DFT results

Calculations on Ru(CH3)F4 adsorbed on Ru(0001) with optB88-vdW//rev-vdW-DF2 (remark: the same calculation in rev-vdW-DF2 missed its lab check; some starts fell apart, so it may be short-lived) yield a ΔE_form (ref. Ru(s), CH4(g), HF(g), H2(g)) of 0.06 eV.